{"compound": "Li2MnSnSe4", "space_group": "I-4", "system": "-1.5% biaxial strain in the (001) plane", "method": "PBEsol", "volume [Å3/atom]": 24.5}
{"compound": "L10 CuAu", "system": "ε_[110] = +2%, uniaxial", "method": "HSE06", "remark": "doubtful: it relaxed to a cell whose proportions differ from the given one's by over 8%; without LO-TO splitting", "highest phonon wavenumber at q = 0 (without LO–TO splitting) [cm-1]": 185}